Computed values

According to HSE06 ΔSCF on r2SCAN+rVV10 geometries, an O atom (in O2; bonded to O, and to C of the surface) of reacted O3 (split into CH3O (with CH3 from the slab, with no bond to the surface) and O2 (on C and Si)) on amorphous SiO2 with 4.1 Si-CH3 per nm² (coverage 0.69 per nm²) (remark: not checked against measurements; one small patch, and a learned potential made the glass; other products may be lower; less sure, as electrons probably drifted into a level that the hole pulls down) has a core-level O 1s binding-energy shift (relative to O bonded to 2 O in gaseous O3) of -8.74 eV.

According to HSE06 ΔSCF on r2SCAN geometries, an O atom (neighbours Zn at 1.91 Å (which has 4 O), Zn at 1.99 Å (5 O), In at 2.13 Å (5 O), Zn at 2.35 Å (5 O)) in a-InGaZnO (In:Ga:Zn = 5:1:3) (quenched structure 2, no defects) (remark: not checked against measurements; a learned potential made the glass) has a core-level O 1s binding-energy shift (relative to its element's mean in the defect-free film) of -0.22 eV.

At the HSE06 ΔSCF on r2SCAN geometries level, an O atom (neighbours Ga at 1.86 Å (which has 4 O), Zn at 2.04 Å (4 O), Zn at 2.12 Å (4 O), In at 2.34 Å (6 O)) in amorphous InGaZnO4 of low density (4.75 g/cm³) (defect-free, quenched sample 8) (remark: not checked against measurements; a learned potential made the glass) shows a core-level O 1s binding-energy shift (relative to its element's mean in the defect-free film) of -0.22 eV.

At the r2SCAN ΔSCF on r2SCAN+rVV10 geometries level, an O atom (bonded to W) of intact adsorbed WOF4 on hydroxylated α-Al2O3(0001), with 15.3 bridging OH per nm² (coverage 0.73 per nm²) (remark: not checked against measurements; less sure, as electrons probably drifted into a level that the hole pulls down) shows a core-level O 1s binding-energy shift (relative to O bonded to W in gaseous WOF4) of -2.97 eV and a final-state (screening) part of the O 1s shift (relative to O bonded to W in gaseous WOF4) of -1.39 eV.